DFT results

Calculations on the Mg-Ir-Pd-In compound Mg₄IrPdIn₂ (#187) with r2SCAN yield a reflectance (450 nm) of 48 %, a reflectance (550 nm) of 53 %, a reflectance (633 nm) of 62 % and a reflectance (650 nm) of 61 %. Calculations on the Y-Pt-Al compound Y₂PtAl₃ (#194) with r2SCAN yield a reflectance (450 nm) of 45 %, a reflectance (550 nm) of 55 %, a reflectance (633 nm) of 49 % and a reflectance (650 nm) of 47 %. Calculations on the Sr-Pd-Ag-In compound SrPdAg₂In (#44) with r2SCAN yield a reflectance (450 nm) of 56 %, a reflectance (550 nm) of 68 %, a reflectance (633 nm) of 75 % and a reflectance (650 nm) of 76 %. With r2SCAN, we obtain for the La-Au-Ga compound La₂AuGa₇ (#99) a reflectance (450 nm) of 61 %, a reflectance (550 nm) of 59 %, a reflectance (633 nm) of 62 % and a reflectance (650 nm) of 62 %. Calculations on the Sr-Ag-In compound SrAg₈In₄ (#139) with r2SCAN yield a reflectance (450 nm) of 68 %, a reflectance (550 nm) of 73 %, a reflectance (633 nm) of 78 % and a reflectance (650 nm) of 78 %. Calculations on the Ba-Y-Mg compound Ba₃YMg₄ (#123) with r2SCAN yield a reflectance (450 nm) of 53 %, a reflectance (550 nm) of 48 %, a reflectance (633 nm) of 47 % and a reflectance (650 nm) of 47 %. Calculations on the Y-Ag compound Y₆Ag₅ (#71) with r2SCAN yield a reflectance (450 nm) of 36 %, a reflectance (550 nm) of 47 %, a reflectance (633 nm) of 54 % and a reflectance (650 nm) of 55 %. With r2SCAN, we obtain for the yttrium zinc silicide Y₂ZnSi₂ (#127) a reflectance (450 nm) of 50 %, a reflectance (550 nm) of 49 %, a reflectance (633 nm) of 45 % and a reflectance (650 nm) of 45 %. With r2SCAN, we obtain for the Ti-Pt compound TiPt (#62) a reflectance (450 nm) of 53 %, a reflectance (550 nm) of 51 %, a reflectance (633 nm) of 52 % and a reflectance (650 nm) of 53 %. Calculations on PdAuSb4 (P21/c) with r2SCAN yield a reflectance (450 nm) of 64 %, a reflectance (550 nm) of 63 %, a reflectance (633 nm) of 62 % and a reflectance (650 nm) of 62 %. With r2SCAN, we obtain for the thulium nickel boride Tm₂Ni₂₁B₆ (#225) a reflectance (450 nm) of 48 %, a reflectance (550 nm) of 54 %, a reflectance (633 nm) of 56 % and a reflectance (650 nm) of 58 %. Calculations on the palladium silver phosphide Pd₅AgP₂ (#71) with r2SCAN yield a reflectance (450 nm) of 44 %, a reflectance (550 nm) of 54 %, a reflectance (633 nm) of 58 % and a reflectance (650 nm) of 59 %. With r2SCAN, we obtain for Sc₄BBr₅ (#12) a reflectance (450 nm) of 17 %, a reflectance (550 nm) of 22 %, a reflectance (633 nm) of 28 % and a reflectance (650 nm) of 30 %. With r2SCAN, we obtain for ScZrRuZn (P4mm) a reflectance (450 nm) of 48 %, a reflectance (550 nm) of 54 %, a reflectance (633 nm) of 56 % and a reflectance (650 nm) of 56 %. Calculations on the Li-Pt-Al compound Li₂PtAl (#216) with r2SCAN yield a reflectance (450 nm) of 69 %, a reflectance (550 nm) of 76 %, a reflectance (633 nm) of 84 % and a reflectance (650 nm) of 85 %. Calculations on the thorium nickel arsenide ThNiAs (#109) with r2SCAN yield a reflectance (450 nm) of 41 %, a reflectance (550 nm) of 48 %, a reflectance (633 nm) of 46 % and a reflectance (650 nm) of 46 %. With r2SCAN, we obtain for the Ti-V-Pd compound Ti₂V₂Pd (#139) a reflectance (450 nm) of 49 %, a reflectance (550 nm) of 62 %, a reflectance (633 nm) of 63 % and a reflectance (650 nm) of 64 %. With r²SCAN+rVV10, we obtain for YIn2GeTe4 (P2/m) a reflectance (450 nm) of 52 %, a reflectance (550 nm) of 48 %, a reflectance (633 nm) of 52 % and a reflectance (650 nm) of 51 %. Calculations on the scandium hafnium selenide ScHf₄Se₈ (#166) with r2SCAN yield a reflectance (450 nm) of 35 %, a reflectance (550 nm) of 30 %, a reflectance (633 nm) of 21 % and a reflectance (650 nm) of 19 %. Calculations on the Ca-Hf-Pd compound CaHf₂Pd₃ (#123) with r2SCAN yield a reflectance (450 nm) of 32 %, a reflectance (550 nm) of 48 %, a reflectance (633 nm) of 54 % and a reflectance (650 nm) of 55 %. With r2SCAN, we obtain for the Ti-Cu-Sn compound TiCuSn (#139) a reflectance (450 nm) of 41 %, a reflectance (550 nm) of 48 %, a reflectance (633 nm) of 54 % and a reflectance (650 nm) of 54 %. With r²SCAN+rVV10, we obtain for bismuth arsenide (BiAs) (#160) a reflectance (450 nm) of 77 %, a reflectance (550 nm) of 72 %, a reflectance (633 nm) of 68 % and a reflectance (650 nm) of 67 %. Calculations on the W-Ir-Ga compound WIr₅Ga₄ (#123) with r2SCAN yield a reflectance (450 nm) of 46 %, a reflectance (550 nm) of 52 %, a reflectance (633 nm) of 58 % and a reflectance (650 nm) of 58 %. With r2SCAN, we obtain for the La-Ru-Ga compound LaRuGa₂ (#62) a reflectance (450 nm) of 51 %, a reflectance (550 nm) of 51 %, a reflectance (633 nm) of 52 % and a reflectance (650 nm) of 52 %. Calculations on the strontium platinum ruthenium oxide SrPtRuO₆ (#149) with r2SCAN yield a reflectance (450 nm) of 19 %, a reflectance (550 nm) of 14 %, a reflectance (633 nm) of 13 % and a reflectance (650 nm) of 31 %. With r2SCAN, we obtain for Hf2PtN (Cmcm) a reflectance (450 nm) of 50 %, a reflectance (550 nm) of 47 %, a reflectance (633 nm) of 52 % and a reflectance (650 nm) of 52 %. Calculations on the Sr-Mg-Ga compound Sr₃Mg₄Ga₄ (#71) with r2SCAN yield a reflectance (450 nm) of 52 %, a reflectance (550 nm) of 43 %, a reflectance (633 nm) of 57 % and a reflectance (650 nm) of 58 %. Calculations on the Ca-Ir-Zn compound CaIr₂Zn₉ (#141) with r2SCAN yield a reflectance (450 nm) of 59 %, a reflectance (550 nm) of 57 %, a reflectance (633 nm) of 62 % and a reflectance (650 nm) of 64 %. With r2SCAN, we obtain for YScIrPd (F-43m) a reflectance (450 nm) of 33 %, a reflectance (550 nm) of 55 %, a reflectance (633 nm) of 63 % and a reflectance (650 nm) of 63 %. With r2SCAN, we obtain for the calcium lanthanum copper silicide CaLa₂Cu₄Si₄ (#71) a reflectance (450 nm) of 41 %, a reflectance (550 nm) of 42 %, a reflectance (633 nm) of 49 % and a reflectance (650 nm) of 51 %. Calculations on the titanium aluminum tin nitride Ti₄AlSnN₂ (#187) with r2SCAN yield a reflectance (450 nm) of 50 %, a reflectance (550 nm) of 53 %, a reflectance (633 nm) of 51 % and a reflectance (650 nm) of 51 %. With r2SCAN, we obtain for the gallium chromium sulfide GaCr₄S₈ (#216) a reflectance (450 nm) of 32 %, a reflectance (550 nm) of 32 %, a reflectance (633 nm) of 30 % and a reflectance (650 nm) of 30 %.